Computed values

- C3Sb [P-3m1]: HSE06 hybrid DFT calculated bandgap 0.00 eV
- MgTaB4 (magnesium tantalum boride) [P6/mmm]: DFT (PBE) enthalpy of formation -0.46 eV atom⁻¹
- P3O2Cl2F9 [P1]: r2SCAN+D4 magnetic moment 0.00 Bohr magnetons per atom
- CoMnSe2 (cobalt manganese selenide) [P-4m2], transition: Néel: r2SCAN linear response θCW (linear response) -780 K
- K2NaMnF6 (potassium sodium manganese fluoride) [I4/mmm]: r2SCAN meta-GGA enthalpy of formation -3.04 eV atom⁻¹
- Ni3CoO4 (nickel cobalt oxide) [Pm-3m], transition: Néel: r2SCAN+U fit to orders, Monte Carlo Néel temperature from energy mapping 304 K
- Cs3Ag2CrTe3 [P4/nmm]: r2SCAN meta-GGA largest local moment 4.12 Bohr magnetons, magnetization 0.00 T, magnetic energy difference ΔE = E_other − EFM (lowest-energy other order) -206 meV per magnetic atom
- LiCo2FeS4 (lithium cobalt iron sulfide) [Pc]: r2SCAN meta-GGA ρ 3.41 g/cc, energy relative to the most stable decomposition products 18 meV/atom, E_coh 4.15 eV atom⁻¹
- Ni5O8 (nickel oxide) [R-3m]: r2SCAN+U volume per atom 10.2 Å^3/atom
- Nb3Si2 (niobium silicide) [P4/mbm]: r2SCAN meta-GGA magnetic moment 0.00 Bohr magnetons per atom
- kieserite-type CoSeO4·H2O: r2SCAN+U calculated bandgap 3.48 eV
- KLiZrF6 (potassium lithium zirconium fluoride) [Cmcm]: r2SCAN meta-GGA enthalpy of formation -3.64 eV atom⁻¹
- NiTa4Te4 (nickel tantalum telluride) [P4/m]: r2SCAN+rVV10 calculated bandgap 0.00 eV
- RbGd2F7 [P4/mbm]: DFT (PBE) calculated lowest direct bandgap 4.20 eV
- LuUO4 (lutetium uranium oxide) [P4/mbm], gap: HSE06, wavelength: 589, thickness: 500: r2SCAN with independent particles and HSE06's gap independent-particle electronic dielectric constant 4.90
- CsScBr3 (cesium scandium bromide) [P63/mmc]: HSE06 hybrid DFT calculated bandgap 1.27 eV